Computed values

At the PBE level, B substituting for C (site 2 of 2) in Hf4C3N in R-3m (1 in 12) shows a density of states within about 0.4 eV of the Fermi level of 0.146 states/eV per atom.
According to LDA, B1 ZrN has a density of states within about 0.4 eV of the Fermi level of 0.311 states/eV per atom.